First-principles data

Formula	Symmetry	System	Functional	Calculated bandgap [eV]
HfCrN2	Imm2	on the lattice of HfMoN2	PBE	0.00